First-principles data

Calculations on PbSrTi2O6 (P4/mmm, No. 123) (+3% shear deformation between [110] and [001]) with CHGNet 0.3.0 (machine-learned potential) yield a strain energy of 1.650 meV per atom and a shear stress of 2.045 GPa.

Calculations on ordered Ge0.25Si0.75O2 (Immm, No. 71) (ε_biax = +0.75% in the (001) plane) with PBEsol yield a strain energy of 2.038 meV per atom and a mean in-plane stress σ∥ (positive = tensile) of 5.766 GPa.

Calculations on Cu2InAlO4 (Imm2) (+0.5% biaxial strain in the (100) plane) with SevenNet-0+D3(BJ) (machine-learned potential) yield a strain energy of 0.631 meV per atom and a mean in-plane stress σ∥ (positive = tensile) of 1.678 GPa.

Calculations on ordered Ge0.375Si0.625 (P3m1, No. 156) (+5.4% shear deformation between [1-100] and [11-20]) with GFN1-xTB (tight binding) yield a strain energy of 8.842 meV per atom and a shear stress of 2.249 GPa.

With PBEsol, we obtain for ordered Sn0.25Ge0.75 (R3m, No. 160) (ε_biax = -1% in the (0001) plane) a strain energy of 2.344 meV per atom and a mean in-plane stress σ∥ (positive = tensile) of -1.386 GPa.

With r²SCAN, we obtain for ZrPtSi (Pnma, No. 62) (+3.6% shear deformation between [001] and [010]) a strain energy of 7.829 meV per atom and a shear stress of 4.261 GPa.

With PBE, we obtain for PbSi4C5 (R3m, No. 160) (ε_biax = -2.4% in the (0001) plane) a strain energy of 20.72 meV per atom and a mean in-plane stress σ∥ (positive = tensile) of -12.12 GPa.

Calculations on CdHgS2 (R3m) (+1% uniaxial strain along [11-20], other dimensions held) with WC yield a strain energy of 0.800 meV per atom and a σ (uniaxial, tension positive) of 1.054 GPa.

Calculations on WMo2Si6 (C222, No. 21) (ε_biax = -1.5% in the (001) plane) with PBEsol yield a strain energy of 8.761 meV per atom and a mean in-plane stress σ∥ (positive = tensile) of -7.259 GPa.

Calculations on B-Ta2O5 (C2/c) (+2.4% biaxial strain in the (001) plane, other dimensions held) with SevenNet-0 (machine-learned potential) yield a strain energy of 13.13 meV per atom and a mean in-plane stress σ∥ (positive = tensile) of 6.867 GPa.

With PBEsol, we obtain for In2GaPAs2 (P-4m2, No. 115) (ε_biax = -1% in the (001) plane) a strain energy of 1.469 meV per atom and a mean in-plane stress σ∥ (positive = tensile) of -0.913 GPa.

With PET-OMAD-S (machine-learned potential), we obtain for ordered Ga1.5Al0.5O3 (Cm, No. 8) (+0.75% shear deformation between [100] and [010]) a strain energy of 0.182 meV per atom and a shear stress of 0.758 GPa.

With rVV10, we obtain for TiPBr (P-6m2, No. 187) (ε_biax = -1.5% in the (0001) plane) a strain energy of 4.750 meV per atom and a mean in-plane stress σ∥ (positive = tensile) of -2.228 GPa.

With PET-MAD-S 1.6 (machine-learned potential), we obtain for NaNO2 (Imm2) (+1.5% shear strain between [001] and [100]) a strain energy of 0.125 meV per atom and a shear stress of 0.148 GPa.

With PBE, we obtain for cubic CsO4Cl (ε_biax = +2.4% in the (001) plane) a strain energy of 0.729 meV per atom and a mean in-plane stress σ∥ (positive = tensile) of 0.450 GPa.

With PET-OMat-S (machine-learned potential), we obtain for Hf2Zr4CB5 (P3m1, No. 156) (under uniaxial strain of -1% in the [0001] direction) a strain energy of 0.547 meV per atom and a σ (uniaxial, tension positive) of -1.227 GPa.

With LDA, we obtain for ordered In0.6Ga0.4Sb (R3m, No. 160) (ε_biax = +0.75% in the (0001) plane) a strain energy of 1.136 meV per atom and a mean in-plane stress σ∥ (positive = tensile) of 0.736 GPa.

Calculations on ordered Ga0.75Al0.25N (Pm, No. 6) (ε_biax = -2.25% in the (001) plane) with GFN1-xTB (tight binding) yield a strain energy of 8.295 meV per atom and a mean in-plane stress σ∥ (positive = tensile) of -4.737 GPa.

With MACE-MPA-0 (machine-learned potential), we obtain for Na2LaNdO4 (I-4m2, No. 119) (under uniaxial strain of +2% in the [110] direction) a strain energy of 2.774 meV per atom and a σ (uniaxial, tension positive) of 2.755 GPa.

Calculations on ordered AlP0.2As0.8 (R3m, No. 160) (ε_biax = +1% in the (0001) plane) with PET-OMAD-S (machine-learned potential) yield a strain energy of 2.105 meV per atom and a mean in-plane stress σ∥ (positive = tensile) of 1.493 GPa.

Calculations on 6H-ZnS (P63mc) (-4.5% biaxial strain in the (0001) plane, other dimensions held) with PET-OMat-S (machine-learned potential) yield a strain energy of 47.53 meV per atom and a mean in-plane stress σ∥ (positive = tensile) of -9.147 GPa.

With r²SCAN, we obtain for Ag5In4Sn (Cm) (+2% biaxial strain in the (010) plane) (remark: doubtful) a strain energy of 4.376 meV per atom.

With GFN1-xTB (tight binding), we obtain for InP (under uniaxial strain of +0.75% in the [110] direction) a strain energy of 0.332 meV per atom and a σ (uniaxial, tension positive) of 0.540 GPa.

With r²SCAN, we obtain for In2BAlN4 (I-4) (+1% biaxial strain in the (001) plane) a strain energy of 1.738 meV per atom and a mean in-plane stress σ∥ (positive = tensile) of 2.460 GPa.